DFT results

[r2SCAN+rVV10] (001) orthorhombic PdS₂ surface, terminated by S over Pd: half the trace of the surface stress tensor (tensile positive) = 0.4 N/m
[DFT (r2SCAN)] LaY2Ni4Zn2 in C2/m, (001) surface, ending in Y over Ni: half the trace of the surface stress tensor (tensile positive) = 0.6 N/m
[DFT (r2SCAN)] (001) YRu₂P₂ surface in I4/mmm, tetragonal, terminated by half a layer of Y over P: half the trace of the surface stress tensor (tensile positive) = 1.3 N/m
[r2SCAN+rVV10] Hg4TeSeS2 in I-42m, (101) surface, ending in half a plane of Te over Hg: half the trace of the surface stress tensor (tensile positive) = 0.2 N/m
[DFT (r2SCAN)] (10-10) ErPdZn surface in P-62m, hexagonal, terminated by Er over Pd: half the trace of the surface stress tensor (tensile positive) = 0.9 N/m
[DFT (r2SCAN)] (110) Bi₃NbO₇ surface in P-1, triclinic, terminated by half a layer of Bi over 2 O: half the trace of the surface stress tensor (tensile positive) = -0.5 N/m
[DFT (r2SCAN)] (100) Ba₂BiIrO₆ surface in P-1, triclinic, terminated by half a layer of Bi over O: half the trace of the surface stress tensor (tensile positive) = 0.8 N/m
[DFT (r2SCAN)] Ba3CaSn2 in Ibam, (010) surface, ending in Ba over Sn: half the trace of the surface stress tensor (tensile positive) = 0.6 N/m
[DFT (r2SCAN)] (10-10) YPt₂B surface in P6₂22, hexagonal, terminated by half a layer of YB over 2 Pt: half the trace of the surface stress tensor (tensile positive) = 1.6 N/m
[DFT (r2SCAN)] (100) La₅Si₄ surface in P4₁2₁2, tetragonal, terminated by Si over LaSi: half the trace of the surface stress tensor (tensile positive) = 1.0 N/m
[DFT (r2SCAN)] (10-10) α-MnAs surface, terminated by As over 2 Mn: half the trace of the surface stress tensor (tensile positive) = 0.7 N/m
[DFT (r2SCAN)] (110) B2 LaMg surface in Pm-3m, cubic, terminated by LaMg over LaMg: half the trace of the surface stress tensor (tensile positive) = 0.6 N/m
[DFT (r2SCAN)] Sc2ZrN in Immm, (101) surface, ending in Sc over ZrN: half the trace of the surface stress tensor (tensile positive) = 0.5 N/m
[DFT (r2SCAN)] (114) CoPd₇ surface in I4/mmm, tetragonal, terminated by CoPd₇ over CoPd₇: half the trace of the surface stress tensor (tensile positive) = 2.1 N/m
[DFT (r2SCAN)] (110) Ti₆Ge₅ surface in Ibam, orthorhombic, terminated by Ge over Ge and Ge: half the trace of the surface stress tensor (tensile positive) = 2.7 N/m
[DFT (r2SCAN)] hcp Ni in P63/mmc, (10-10) surface, ending in Ni over Ni: half the trace of the surface stress tensor (tensile positive) = 1.9 N/m